With r2SCAN, we obtain for a S dopant on a Se site (site 1 of 2) in Pd3CuSe6 in R3 (1/24 substitution) a density of states within about 0.4 eV of the Fermi level of 0.419 states/eV per atom.

Calculations on Ti2Co3Ga(10-10) surface in P-3m1 (10.6 Å slab) with r2SCAN (remark: doubtful) yield a work function of 4.15 eV.

With r2SCAN, we obtain for YFe2O4 in C2/m a largest spin moment on one atom of 3.671 μB.

With HSE06, we obtain for a Se dopant on an As site (site 2 of 3) in Ga4Al2PAs5 in R3 (1/20 substitution) a calculated widest gap near the Fermi level of 1.506 eV and a calculated gap between filled and empty levels of 0.000 eV.

Calculations on the (110) surface of Ta4Ir in I4/m (10.1 Å film) with PET-OMAD-S (machine-learned potential) yield a surface energy of 3.22 J/m².

With r2SCAN, we obtain for Nb4Ru in R-3m a volume of 16.9 Å³ per atom.

With mBEEF, we obtain for a neutral V-on-Au antisite in V2MoAu in P4/mmm (32-atom cell, from the pure elements) (remark: doubtful: it includes the strain energy of another functional's geometry) a defect formation energy of 0.14 eV.

With r2SCAN, we obtain for Ba substituting for Ca (18-fold site) in Ca3Mg7In4 in P-1 (1 in 6) a substitution energy of -0.13 eV.

With r2SCAN, we obtain for a neutral Li interstitial in NbW3Se5Te3 in P3m1 (36-atom cell) a density of states within about 0.4 eV of the Fermi level of 0.307 states/eV per atom.

With PBEsol, we obtain for the (010) surface of KHO in P21/c (3.9 Å film) an electron affinity of 1.11 eV.

Calculations on BaSnNb2O8(110) surface in C2/m (10.0 Å slab) with HISS+SOC yield a calculated smallest direct gap of 6.305 eV.

Calculations on a (101) surface slab of Ra2TeH2 (roughly 8 angstroms thick, using the ordered phase's crystallographic axes, outermost hydrogen atoms replaced by chlorine) with r2SCAN yield a calculated smallest direct gap of 2.707 eV.